compound, functional, calculated bandgap [eV]
magnesium aluminate spinel, DFT-PBE, 5.33